gas-phase reaction Ga(OEt)3 + H2S → Ga(OEt)2(SH) + EtOH
functional: ωB97M-V//PBE0-D3(BJ)
remark: not checked against measurements; the reactants first form a complex; the barrier from the reactants' complex may be much higher
activation enthalpy at 298 K (one step, from separated reactants): -18.8 kJ/mol
Gibbs energy of activation at 298 K and 1 bar (one step, from separated reactants): 27 kJ/mol
Gibbs energy of activation at 500 K and 1 bar (one step, from separated reactants): 59 kJ/mol
Gibbs energy of activation at 700 K and 1 bar (one step, from separated reactants): 91 kJ/mol

MoSi2 (I4/mmm), Na on Si's site, rich limits set by the pure elements or spontaneous vacancies, ignoring other compounds
functional: optB86b-vdW on r2SCAN geometries
remark: not checked against measurements; may not be converged with the cell's size
solution energy (Mo-rich, Na from bulk Na): 2.49 eV
solution energy (Si-rich, Na from bulk Na): 3.18 eV

indium gallium oxide (amorphous, 1 In per 1 Ga), In atom (bonded to 5 O; to 6 O without the defect; 2.74 Å from the defect) at interstitial H (charge -1; as a hydroxyl; nearest metals Ga at 2.4 Å, In at 2.6 Å, In at 2.7 Å, Ga at 2.8 Å and Ga at 2.9 Å)
functional: r2SCAN
remark: not checked against measurements; a learned potential made the glass; the structure isn't a minimum in HSE06; metals trap two of the electrons, and in HSE06 such forms are almost never as stable as charge +1; includes a lasting rearrangement of the glass; without the cell's charged background, about 0.2 eV higher per unit of positive charge; with the core hole its sign may differ
initial-state In 1s binding-energy shift (relative to its element's mean in the defect-free film): -0.18 eV
initial-state In 1s binding-energy shift (relative to the same atom without the defect): 0.33 eV

wurtzite Al0.67Sc0.33N with Y on 8.33% of the cation sites, (0001) film at +3% biaxial strain, one quasi-random Al28Sc16Y4N48 cell, lowest unconstrained path found for polarization reversal in 48 formula units
functional: HSE06 on r2SCAN+rVV10 geometries
calculated band gap (at the transition state): 3.03 eV

4H-SiC (P63mc), Na on C's site, 4H polytype, hexagonal (h) C site, charge +3, Na relaxed off the site, like an interstitial beside a vacancy, no free-carrier scattering, 1e20 defects/cm³, 300 K, relaxation-time approximation
functional: HSE06 (partly with r2SCAN force constants) + T-matrix and Boltzmann transport
remark: the same calculation in r2SCAN missed its lab check on dopants that give free carriers; the defect's scattering is probably a little low; from a small supercell, whose images affect the defect strongly
phonon frequency (below which 50% of the heat is carried): 2.6 THz
phonon mean free path (below which 50% of the heat is carried): 380 nm

dissociation of MoO(OH)Br2* into MoOBr2* and OH* on Mo/N-terminated β-Mo2N(001)
functional: r2SCAN+rVV10//rev-vdW-DF2
remark: this method puts whole depositions too far uphill
reaction energy (each species adsorbed separately): 0.95 eV

Cu (111), bare, reaction C5H4N* + H2O → pyridine + OH* at a full inhibitor layer of pyridine (bound by pyridine → C5H4N* + ½ H2; 4.7 per nm²), 1.48 nm² supercell
functional: r2SCAN+rVV10
Bader charge of the reacting C atom at the transition state: 0.23 e
Bader charge of the reacting N atom at the transition state: -1.29 e
Bader charge of the reacting O atom at the transition state: -1.17 e
Bader charge of the reacting H atom at the transition state: 0.49 e

single Ti atom on free-standing ML 1H-MoTe2 with one empty Te column
functional: r2SCAN+rVV10
remark: this method missed its lab check
binding energy (at its deepest site, against the free atom, positive if bound): 4.72 eV
energy relative to the free atom (at the transition state for passing through): -3.78 eV
energy relative to bulk Ti (at its deepest site): 0.15 eV
energy relative to bulk Ti (at the transition state for passing through): 1.09 eV
energy relative to an adatom on the pristine sheet (at its deepest site): -2.90 eV
energy relative to an adatom on the pristine sheet (at the transition state for passing through): -1.96 eV

gaseous MgH(NMe2), name: (dimethylamido)hydridomagnesium
functional: binary-encounter-Bethe (BEB) theory on Hartree-Fock orbitals with an ωB97M-V threshold
remark: not checked against measurements
electron-impact ionization rate coefficient (Maxwellian electrons, kT = 2 eV): 7.2e-16 m³/s
electron-impact ionization rate coefficient (Maxwellian electrons, kT = 3 eV): 4.1e-15 m³/s
electron-impact ionization rate coefficient (Maxwellian electrons, kT = 5 eV): 2.1e-14 m³/s
electron-impact ionization rate coefficient (Maxwellian electrons, kT = 10 eV): 9.2e-14 m³/s

low quartz (SiO2), Fe interstitial (Fe_{i}), charge +2, spin 2, about C1 symmetry, nucleus: Si with 4 O at 1.58 to 1.67 Å, 2.85 Å from the atom with the most spin, mean of 2 alike
functional: PBEsol on HSE06 geometries
remark: the isotropic part lacks core polarization
isotropic ²⁹Si hyperfine coupling a: -0.62 MHz
axial ²⁹Si hyperfine coupling b (A∥ = a + 2b): -0.63 MHz

Ir (Fm-3m, cubic), O–O complex, with each O sitting off-centre in its own Ir vacancy,, periodic simulation cell of 108 sites
functional: PBEsol on rescaled r2SCAN geometries
remark: not checked against measurements; may include binding to the vacancy beside O; the two sharing one site, which wasn't tried, may be lower; the interaction reaches far, so further shells and periodic images may matter; only an order of magnitude, with no vibrational entropy
log10 of the equilibrium pairing constant (the pairs' concentration over the product of the lone atoms', all per host atom, in dilute solution at 100 °C): 10.1
log10 of the equilibrium pairing constant (the pairs' concentration over the product of the lone atoms', all per host atom, in dilute solution at 400 °C): 5.6

sapphire (Al2O3), C replacing O (CO), charge -1, spin 1/2, about C2 symmetry, nucleus: Al with 5 O at 1.87 to 2.10 Å and 1 C at 1.96 Å, 1.96 Å from the atom with the most spin, mean of 2 alike
functional: HSE06
quadrupole coupling eQVzz/h of ²⁷Al: -11.8 MHz
field-gradient asymmetry η: 0.09
net spin on the atom (in its Voronoi cell): 0.031 electrons
net s spin on the atom (in its PAW sphere): 0.007 electrons
net p spin on the atom (in its PAW sphere): 0.010 electrons
net d spin on the atom (in its PAW sphere): 0.006 electrons

HfO2 (amorphous, 6.7 surface OH per nm²), C atom (bonded to 3 H and Si; one of 3 alike) of intact adsorbed SiMe3Cl, surface concentration Γ = 0.84 nm⁻²
functional: r2SCAN+rVV10
remark: one small patch, and a learned potential made the glass
bond length C-H: 1.09 Å
bond length C-Si: 1.85 Å
height above the adsorbate-free surface's top heavy atom: 0.5 Å

one Ta atom on a free-standing trigonal-prismatic (1H) TaS2 monolayer missing one S atom from its upper face, initial adsorption site, atom arriving from below
functional: rev-vdW-DF2
remark: the same calculation in r2SCAN+rVV10 missed its lab check
height above the sheet's mid-plane: -2.20 Å

RuSi (Pm-3m), randomly placed Si atoms on Ru sites, 2.8 per 100 lattice sites, or 6% of the Ru sites
functional: PBEsol
typical distance from Ru to the nearest Ru: 2.91 Å
typical distance from Ru to the nearest Si: 2.49 Å
typical distance from Si to the nearest Si: 2.84 Å

an isolated pair of neutral Mo and Hf atoms, lowest electronic state found, spin-unrestricted
functional: scalar-relativistic MP2
remark: less sure, as one determinant describes the pair poorly; unlike r2SCAN's
net number of unpaired spins (1.8 Å apart): 0.00
net number of unpaired spins (2.2 Å apart): 0.00

zinc-blende AlP (F-43m), Cu on Al's site, charge -2
functional: HSE06
distance from Cu to P (the 4 nearest P): 2.32 Å
stretching force constant between Cu and P (the 4 nearest P): 3.5 eV/Å²

NCHCHN adsorbed on Al/Ni-terminated NiAl(110)
functional: rev-vdW-DF2
net Bader charge on the adsorbate: -2.49 e
work function change on adsorption (one adsorbate per 0.94 nm²): -0.46 eV
highest harmonic wavenumber of the adsorbate: 3053 cm-1

added oxygen atom in amorphous Ta50Si20N30, averaged over structural models, excluding tunneling
functional: RPBE + harmonic transition-state theory on rescaled r2SCAN geometries and vibrations
remark: not checked against measurements; the glass itself settled at a site, which makes this unsure; for H in metallic glasses such barriers are mostly above the measured ones; a learned potential made the glass; may be off by several orders of magnitude
log10 of the diffusivity in m²/s (25 °C): -40.9
log10 of the diffusivity in m²/s (100 °C): -34.0
log10 of the diffusivity in m²/s (400 °C): -21.9

reaction [GaCl2(H2O)4]⁺ + Cl⁻ ⇌ [GaCl3(H2O)] + 3 H2O in aqueous solution
functional: r2SCAN-D4/SMD//B3LYP-D4 with 12 explicit outer waters
remark: the same calculation in ωB97M-V/SMD missed its lab check; the method's mean absolute error on like measurements is 1.9 log units
log10 of the binding constant at 25 °C: -2.3

the gas-phase dissociative ionization e⁻ + ScCl3(NHMe2) → ScCl2(NHMe2)⁺ + Cl + 2 e⁻
functional: PBE0-D3(BJ)//ωB97X-D3(BJ)
remark: not checked against measurements
thermochemical threshold energy at 0 K: 11.26 eV

cleavage of the Hf–O bond by aqueous HF2⁻ in the Hf(OH)3-OHf(OH)3 cluster model of HfO2, no further explicit waters, etchant at 1 mol/L, a path on which the metal first binds the new group
functional: ωB97M-V/SMD//B3LYP-D4
remark: this method missed its lab check; in ωB97M-V/SMD it lies below a neighboring minimum, so is no barrier from that side; includes the metal's uptake of water; the metal may hold too few waters; with so few waters the separated reactants lie too high, so the etchant seems too reactive; forms with a further bridge, which can be much lower, were left out
Gibbs energy of the first transition state relative to the separated reactants (Hf-F forms and H transfer, 25 °C): 3.3 kJ/mol

gas-phase dissociative ionization e⁻ + SiHMe2Cl → SiHMe2 + Cl⁺ + 2 e⁻
functional: ωB97M-V//ωB97X-D3(BJ)
remark: not checked against measurements
thermochemical threshold energy at 0 K: 18.01 eV

LuSi (Cmcm), Lu vacancy
functional: PBEsol
remark: the same calculation in r2SCAN missed its lab check on diffusion in compounds
effective formation energy (stoichiometric crystal at 300 °C): 2.25 eV